crystal & symmetry & method & mean atomic volume [Å³/atom] \\
\hline
Y3Ru2Ni & P4/mmm & r2SCAN & 19 \\
KBa$_{2}$O$_{6}$I & #225 & SevenNet-l3i5 (machine-learned potential) & 17 \\